{"formula": "gas-phase reaction Hf(CH3)2Cp2 + SiH3OSiOSiH3 → Hf(Si(CH3)(OSiH3)2)(CH3)Cp2", "case": "second reactant: a molecular model of a twofold Si, which is a silylene; surface modeled: silica", "xc": "ωB97M-V//ωB97X-D3(BJ)", "Eckart tunnelling correction κ for the highest-energy TS at 100 °C": 1, "Eckart tunnelling correction κ for the highest-energy TS at 200 °C": 1, "Eckart tunnelling correction κ for the highest-energy TS at 300 °C": 1, "Eckart tunnelling correction κ for the highest-energy TS at 400 °C": 1}